First-principles data

Sc2InAl2N5 (C2/c, no. 15) / PBE (remark: doubtful: it includes the strain energy of another functional's geometry) / energy difference ΔE with respect to the Imm2 arrangement having 37% dissimilar-atom pairs 7.108 meV per atom